Simulation summary

r²SCAN+SOC run on TaVMo (P4/nmm), (100) surface, 7.8 Å film finished: surface formation energy = 2.96 J/m2
PET-MAD-S 1.6 (machine-learned potential) run on Nb2MoGa2 (P4/mbm), (101) surface, 7.8 Å film finished: surface formation energy = 2.50 J/m2